A surface Si atom (bonded to 3 Co and 3 Si, and to O of the adsorbate; 0.1 Å below the adsorbate-free surface's top heavy atom) beside intact adsorbed iPrOH on adsorbate-free (111) surface of CoSi2 with Si/Co/Si as its top three atomic layers (areal coverage of 0.91 per square nanometer) was studied in r2SCAN+rVV10, where its minimum bond distance r_min(Si–Co) equals 2.26 Å, its longest Si–Co bond equals 2.28 Å, its minimum bond distance r_min(Si–Si) equals 2.54 Å, its max. Si-Si bond distance equals 2.58 Å and its bond length between surface Si and adsorbate O equals 1.86 Å.